| compound | symmetry | system | theory | largest on-site spin moment [μB] | E(ε) − E(0) [meV per atom] | average in-plane stress (tensile positive) [GPa] |
|---|---|---|---|---|---|---|
| orthorhombic Cd1 Ge1 Mn1 O4 | Imma | +1.2% biaxial strain in the (001) plane | PBEsol | 3.853 | 1.546 | 1.927 |